DFT results

[DFT-r2SCAN] monoclinic AgAuPd4 (P2/c, No. 13): worst-axis ρ0λ = 13.9 ×10⁻¹⁶ Ω m², spin polarisation of the current = 27 %
[DFT-r2SCAN] BaGeOF4 (Pbcm): mean Bader charge on barium atoms = 1.76 e, mean Bader charge on germanium atoms = 2.70 e, mean Bader charge on oxygen atoms = -1.32 e, mean Bader charge on fluorine atoms = -0.78 e
[DFT-r2SCAN] orthorhombic Al6Ni6Sc (Immm, No. 71): principal EFG component Vzz at the Sc site = -1.20 ×10²¹ V/m², EFG asymmetry parameter η at the Sc site = 0.26, magnitude of CQ(Sc) = 6.40 MHz, highest zero-field quadrupole resonance frequency of the Sc nuclei = 1.36 MHz
[r²SCAN+rVV10] triclinic C14H13BrN2PdS (P-1, No. 2): ΔE(VB1–VB2) = 0.03 eV
[r²SCAN+rVV10] triclinic AlHgInSe2Te2 (P1, No. 1): magnitude of CQ(Al) = 2.57 MHz, highest zero-field quadrupole resonance frequency of the Al nuclei = 0.747 MHz
[r²SCAN+U] triclinic Cl2CoK2N2O4 (P-1, No. 2): hole effective mass mh* at 18° to the [11−1] axis = 2.8 m0, hole effective mass mh* at 16° to the [1−11] axis = 7.2 m0
[r²SCAN+U] monoclinic Ag3F6Mn (P2_1/c, No. 14): electron effective mass m* = 4.80 m0
[r²SCAN+U] triclinic CoO24P6Sb3 (P1, No. 1): avg. Bader vol. (Co) = 7.2 Å^3, avg. Bader vol. (Sb) = 8.5 Å^3, avg. Bader vol. (P) = 2.8 Å^3, avg. Bader vol. (O) = 15.7 Å^3
[DFT-r2SCAN] Sr4ScTi3O12 (Im-3m): shortest Ti–O bond length = 1.90 Å, shortest Sc–O bond length = 2.05 Å, shortest Sr–O bond length = 2.80 Å
[DFT-r2SCAN] monoclinic Pd2Sb2ScY (Pm, No. 6): energy above hull (E_hull) = 11 meV atom⁻¹, E_coh = 4.75 eV/atom, mass per unit volume = 7.26 g/cm3, formation energy with SOC = -1.178 eV/atom
[DFT-HSE06] orthorhombic BClN2Sr2 (Pnma, No. 62): calculated E_gap = 3.9 eV
[DFT-r2SCAN] monoclinic B2Fe3Zn (C2/m, No. 12): Fe 3d contribution to N(EF) in states per eV per Fe atom = 0.65, Zn 3d contribution to N(EF) in states per eV per Zn atom = 0.016, B 2p contribution to N(EF) in states per eV per B atom = 0.14